DFT results

formula & space group & system & method & bulk modulus B0 [GPa] \\
\hline
BaRu₂Ge₂ & Fddd, no. 70 & - & r²SCAN & 104 \\
EuP₂N₄ & Ama2, no. 40 & - & GGA-PBE & 136 \\
CsNaBe₂F₆ & P2₁, no. 4 & - & r²SCAN & 22 \\
RuBe & Pm-3m, no. 221 & - & r²SCAN & 236 \\
YbCoH₃ & Pm-3m, no. 221 & - & r²SCAN & 103 \\
W₂CoNiSi₂ & Amm2, no. 38 & - & r²SCAN & 297 \\
LaTe₂ & P4/nmm, no. 129 & - & r²SCAN & 56 \\
Th₂SbTe & Fm-3m, no. 225 & - & r²SCAN & 87 \\
CdCo2F6 & Immm & - & r²SCAN+rVV10 & 135 \\
antifluorite Li₂Se & Fm-3m, no. 225 & - & r²SCAN & 35 \\
Li₈SnSi & R3m, no. 160 & - & r²SCAN & 27 \\
Y₆CoTe₂ & Amm2, no. 38 & nonmagnetic calculation & r²SCAN & 60 \\
GdNiAs & P63/mmc & - & r²SCAN & 113 \\
L21 GdPd₂Sn & - & - & GGA-PBE & 103 \\
LiMnIrSb & F-43m, no. 216 & - & r²SCAN & 134 \\
TlInI₂ & Amm2, no. 38 & - & r²SCAN+rVV10 & 19 \\
Ta2NiB2 & Immm & - & r²SCAN & 289 \\
MoO₃-II & P2₁/m, no. 11 & - & r²SCAN+rVV10 & 61 \\
Os2TaGa & Fm-3m & - & r²SCAN & 292 \\
YNiSi₃ & Cmcm, no. 63 & - & r²SCAN & 128 \\
Zr₃IrC & Cmcm, no. 63 & - & r²SCAN & 168 \\
AcCmO₃ & Pnma, no. 62 & - & r²SCAN & 129 \\
Cr6GaGe & Pm-3 & no spin & r²SCAN & 245 \\
Li₃TaS₄ & Pmn2₁, no. 31 & - & r²SCAN & 21 \\
LiMgN & F-43m & - & r²SCAN & 108 \\
NiAs-type PtBi & P6₃/mmc, no. 194 & - & r²SCAN & 119 \\
PbCdTi₂O₆ & R-3, no. 148 & - & r²SCAN & 43 \\
ZrOS & P2₁3, no. 198 & nonmagnetic calculation & r²SCAN+rVV10 & 147 \\
Co₂AlGe₂ & P-3m1, no. 164 & - & r²SCAN & 153 \\
MgAuIn & P-62m, no. 189 & - & r²SCAN & 76 \\
Gd2Be2O5 & C2/c & - & GGA-PBE & 144 \\
Th3CoNi2Al3 & P-62m & - & r²SCAN & 109 \\